DFT results

Within DFT-r2SCAN, NbCu3 (P4/nmm) is found to have a density of 8.94 g/cm³, an energy above competing phases of 50 meV/atom, a cohesive energy of 4.49 eV/atom and a states at Fermi level of 0.45 per eV per atom.
a Fe2PdPt(212) slab (P4/mmm, tetragonal) was studied in DFT-r2SCAN, where its work function equals 4.5 eV.
Within r2SCAN+rVV10, Ag2Mg2CdTe4 (C2/m, monoclinic) is found to have a magnetic moment of 0.0 μB/atom.
NaScTi15O32 (Pm) was studied in B3LYP, where its formation energy equals -3.4 eV/atom.